Calculations on EtCOOH adsorbed on amorphous SiO2 with 2.1 OSiMe3 and 2.1 OH per nm² (coverage 0.69 per nm², intact) with ωB97M-V//r2SCAN+rVV10 (remark: not checked against measurements; distant slab atoms move, so it may depend on the cell's size; one small patch, and a learned potential made the glass; the surface is metastable, as it has a lower form; at best metastable, as a reacted form is lower in r2SCAN+rVV10) yield an adsorption energy (negative if bound) of -0.79 eV. With RPBE-D3//r2SCAN+rVV10, we obtain for MgCp2 adsorbed on bare Si(100), with buckled dimers (p(2×2)) (coverage 0.85 per nm², intact) (remark: the same calculation in r2SCAN+rVV10 missed its lab check; partly dissociated, with a bond stretched by over 18%) an adsorption energy (negative if bound) of -1.89 eV. Calculations on MoF$_6$ on fluorinated α-Al$_2$O$_3$(0001), bridging F density 15.3 × 10¹⁴ cm⁻² (adsorbed as the whole molecule, 0.73 per square nanometre) with RPA+rSE@PBEsol//r2SCAN+rVV10 (remark: not checked against measurements) yield an adsorption energy (negative if bound) of -0.24 eV.